r2SCAN+rVV10 gives C18H13Cl2NO2 (space group P-1, triclinic) a V/N of 10.5 Å³/atom.
r2SCAN+U+rVV10 predicts that Rb2InCrBr6 (space group Fm-3m, cubic) has a V/N of 32.5 Å³/atom.
r2SCAN gives La3YAl4 (space group P4/mmm) a V/N of 26.6 Å³/atom.
r2SCAN predicts that La3Ni4Cu2 (space group C2/m) has a V/N of 18.6 Å³/atom.